crystal	space group	system	theory	remark	result
Ta4NbW11	P-4m2	-	r2SCAN	-	density of states within about 0.4 eV of the Fermi energy 0.461 states/eV per atom
TaCoNiSi3	R3m	(11-20) surface, 5.8 Å film	HSE06	doubtful: it includes the strain energy of another functional's geometry	surface energy σ 2.16 J/m^2
Zr2Ni3Sn2	R3m	(11-20) surface, 8.7 Å film	HSE06	-	vacuum work function 4.11 eV
BaAg2In2	Cmme	Zr incorporated on the Ba sublattice (Zr(Ba)), 1 out of 6	r2SCAN	-	density of states within about 0.4 eV of the Fermi energy 0.579 states/eV per atom
YbPdCu4	F-43m	Ca incorporated on the Yb sublattice (Ca(Yb)), 1 out of 4	PBEsol	doubtful: the average over energy may be far from the value at the Fermi level itself, and can even change the other way	density of states within about 0.4 eV of the Fermi energy 1.756 states/eV per atom
rock-salt hafnium mononitride	Fm-3m	Mg incorporated on the Hf sublattice (Mg(Hf)), 1 out of 27	PBEsol	doubtful	substitutional energy 1.15 eV
Mg2CdS3	Fdd2	-	HSE06	-	V/N 23.6 Å³ per atom
TiRuSi	Pnma	(100)-oriented surface, slab thickness = 12.1 Å	r2SCAN+SOC	-	density of states within about 0.2 eV of the Fermi energy 0.691 states/eV per atom
Ni10InSn5	Immm	-	r2SCAN	-	mean Sn–neighbor distance (12 nearest neighbors) 2.748 Å
Co2Ni5Ir	I4/mmm	-	PBEsol	-	density of states within about 0.4 eV of the Fermi energy 1.330 states/eV per atom; spin polarization ratio near the Fermi energy -55.79 %; highest spin magnetic moment among all atomic sites 1.782 μ_B
CsRbCaCl4	I4mm	(100)-oriented surface, slab thickness = 13.3 Å	HSE06	-	calculated bandgap energy 5.80 eV
Zr4Zn3Al	P4/mmm	(110)-oriented surface, slab thickness = 6.5 Å	SevenNet-l3i5 (machine-learned potential)	-	surface energy σ 1.25 J/m^2
L12 Pt3Sn	Pm-3m	-	LDA	-	density of states within about 0.4 eV of the Fermi energy 0.349 states/eV per atom
ZrTi2Sn2S10	C2/m	-	r2SCAN+D3(BJ)	-	harmonic average of the effective mass of holes over crystal directions 0.919 m_0
MgZrRuRh	F-43m	-	HSE06	doubtful: it includes the strain energy of another functional's geometry	enthalpy of formation -0.74 eV/atom
MgCd2Zn5O8	Pm	neutral Zn vacancy (site 3 of 5), 32-atom cell	PBEsol	doubtful: the moment doesn't fit the electron count, so bands are partly filled on this k-mesh	net magnetic moment of the simulation cell (spin only) 1 μ_B; highest spin magnetic moment among all atomic sites 0.363 μ_B
SrTa4O11	P6322	Na substituting for Ta (site 1 of 2), 1 in 8	PBEsol	-	net magnetic moment of the simulation cell (spin only) 4 μ_B; highest spin magnetic moment among all atomic sites 0.485 μ_B
Ga3Al3N5As	P3m1	neutral Al vacancy (site 3 of 3), 48-atom cell, from the pure elements	r2SCAN	doubtful	defect formation enthalpy ΔHf -1.43 eV
ordered NaSn0.5Ge0.5F2Br	Pm	-	HSE06	-	calculated density 3.802 g/cm^3; average nearest-neighbor distance 2.303 Å; lattice parameter along the a axis 6.702 Å; lattice parameter b 3.915 Å; length of lattice vector c 8.059 Å; β (conventional cell) 102.3 °
Na2CdTiO4	I-4	(100) surface, 5.1 Å film	r2SCAN+D3(BJ)-ATM	-	conduction band minimum below the vacuum level 2.46 eV
K2CdPbO4	P2/m	neutral Pb vacancy, 32-atom cell, from the pure elements	r2SCAN+rVV10	doubtful: it includes the strain energy of another functional's geometry	defect formation enthalpy ΔHf 8.42 eV
Sc4AuAg2In	R-3m	-	r2SCAN	-	lattice parameter along the a axis 4.871 Å; length of lattice vector c 23.79 Å
KMoPO5Cl	P4/nmm	(100)-oriented surface, slab thickness = 6.4 Å	HISS	-	calculated bandgap energy 4.18 eV
GaAl2BN4	I-4	-	WC	doubtful: it includes the strain energy of another functional's geometry	enthalpy of formation -1.01 eV/atom